Computed values

formula & space group & case & functional & remark & result \\
\hline
BeZn3Te4 & I-42m & (100) surface, 14.9 Å film & HSE06 & - & mean distance to the nearest neighbour 2.496 Å; distance between the film's outermost nuclei 15.57 Å; shortest distance between two atoms 2.374 Å \\
monoclinic La$_{2}$Ni$_{2}$Ga & C2/c & (010)-oriented surface, 11.0 Å thick & r2SCAN & - & density of states within about 0.2 eV of the Fermi level 0.770 states/eV per atom \\
monoclinic Y$_{5}$ZrSb$_{6}$ & C2/m & neutral Y$_{i}$, 36-atom supercell, referenced to the pure elements & PBEsol & - & formation energy 2.94 eV \\
monoclinic K$_{2}$PbSn$_{2}$Se$_{4}$ & C2/m & (010)-oriented surface, 6.2 Å thick & HSE06 & - & electron affinity 3.10 eV \\
tetragonal CaCoPdGe$_{2}$ & I$\bar{4}$m2 & - & PBEsol & - & volume 17.1 Å³/atom \\
orthorhombic V$_{6}$WMo & Amm2 & neutral Va$_{Mo}$, simulation box of 32 atoms & optB88-vdW & - & density of states within about 0.4 eV of the Fermi level 1.348 states/eV per atom \\
Ga3PAs2 & C2221 & (110) surface, 5.3 Å film & HISS+SOC & doubtful: it includes the strain energy of another functional's geometry & surface energy 1.03 J/m2 \\
hexagonal Sc$_{3}$AgAl$_{3}$Ge$_{2}$ & P$\bar{6}$2m & (10$\bar{1}$0)-oriented surface, 17.5 Å thick & vdW-DF3-opt2 & - & work function 3.53 eV \\